Computed values

DFT-PBE run on Ca₂NF (space group P3̄m1, trigonal) (remark: doubtful) finished: directionally averaged hole effective mass (harmonic mean) = 1.309 m0
LAK run on ScSr₂TaO₆ (space group Pmm2, orthorhombic) finished: directionally averaged hole effective mass (harmonic mean) = 1.512 m0
DFT-PBEsol run on InGa₂AlO₆ (space group R3, rhombohedral), +3% strain along [11̄00], no Poisson relaxation (remark: doubtful) finished: directionally averaged hole effective mass (harmonic mean) = 1.566 m0
WC run on BaAlBO₃F₂ (space group P6̄2c, hexagonal), uniaxial [0001] strain of -1.5% (remark: doubtful) finished: directionally averaged hole effective mass (harmonic mean) = 4.008 m0
DFT-r2SCAN run on Cu2InAlO4 (space group P-3m1) (remark: doubtful) finished: directionally averaged hole effective mass (harmonic mean) = 3.313 m0
PBE+D3(BJ) run on ordered W₀.₅Mo₀.₅Se₂ (space group Pmmn, orthorhombic) finished: directionally averaged hole effective mass (harmonic mean) = 0.902 m0
LAK run on MgAl2O4 (space group R3m), -1% biaxial strain in the (0001) plane finished: directionally averaged hole effective mass (harmonic mean) = 1.749 m0, E(ε) − E(0) = 3.077 meV/atom, average in-plane stress (tensile positive) = -4.890 GPa
WC run on Pb₈S₆SeTe (space group R3̄m, rhombohedral), uniaxial [0001] strain of -0.5% (remark: doubtful) finished: directionally averaged hole effective mass (harmonic mean) = 0.117 m0
GLLB-SC run on LiF, under an applied pressure of 20 GPa (remark: doubtful) finished: directionally averaged hole effective mass (harmonic mean) = 2.549 m0
DFT-PBEsol run on HfSn₂SiO₈ (space group Pmmm, orthorhombic), (001) plane strained biaxially by +2%, remaining dimensions unchanged finished: directionally averaged hole effective mass (harmonic mean) = 2.013 m0, E(ε) − E(0) = 15.93 meV/atom, average in-plane stress (tensile positive) = 11.25 GPa
DFT-PBE run on LiZnP (space group F4̄3m, cubic) finished: directionally averaged hole effective mass (harmonic mean) = 0.220 m0
DFT-PBEsol run on CdHfSi₂O₇ (space group C2, monoclinic), (100) plane strained biaxially by -2.4%, remaining dimensions unchanged finished: directionally averaged hole effective mass (harmonic mean) = 1.701 m0, average in-plane stress (tensile positive) = -8.687 GPa
DFT-PBE run on NaLiTaNbO6 (space group R3), +1.2% biaxial strain in the (0001) plane finished: directionally averaged hole effective mass (harmonic mean) = 3.402 m0, E(ε) − E(0) = 1.777 meV/atom, average in-plane stress (tensile positive) = 2.293 GPa
DFT-PBE run on ZnSiN₂ (space group P3m1, trigonal), +2% strain along [0001], no Poisson relaxation finished: directionally averaged hole effective mass (harmonic mean) = 0.538 m0, E(ε) − E(0) = 4.276 meV/atom, uniaxial tensile stress (negative in compression) = 6.794 GPa
LAK run on In₄Al₂P₃Sb₃ (space group P3m1, trigonal) (remark: doubtful: the gap is so narrow that the bands may be inverted) finished: directionally averaged hole effective mass (harmonic mean) = 0.194 m0
DFT-PBE run on Si2GeO6 (space group C2) (remark: doubtful) finished: directionally averaged hole effective mass (harmonic mean) = 3.640 m0
optB88-vdW run on GaAl₅As₆ (space group Cm, monoclinic) finished: directionally averaged hole effective mass (harmonic mean) = 0.215 m0
DFT-PBE run on MgZnAl₄O₈ (space group F4̄3m, cubic) (remark: doubtful) finished: directionally averaged hole effective mass (harmonic mean) = 1.066 m0
DFT-PBE run on thortveitite-type Zn₂V₂O₇, under an applied pressure of 3 GPa (remark: doubtful) finished: directionally averaged hole effective mass (harmonic mean) = 2.253 m0
PBEsol+U run on TiSiO₄ (space group Cmmm, orthorhombic) finished: directionally averaged hole effective mass (harmonic mean) = 1.618 m0
LAK run on Al2ZrO5 (space group Cmcm), +3% biaxial strain in the (001) plane, other dimensions held finished: directionally averaged hole effective mass (harmonic mean) = 1.122 m0
DFT-PBEsol run on Mg₅ZnTe₆ (space group P31m, trigonal), at the lattice parameters of ZnCd₅Te₆ finished: directionally averaged hole effective mass (harmonic mean) = 0.395 m0
DFT-PBEsol run on CdBe2N2 (space group P-3m1), on the lattice of MgBe2N2 finished: directionally averaged hole effective mass (harmonic mean) = 0.557 m0
revPBE run on KNaH₂Te₂ (space group Pm, monoclinic) finished: directionally averaged hole effective mass (harmonic mean) = 0.679 m0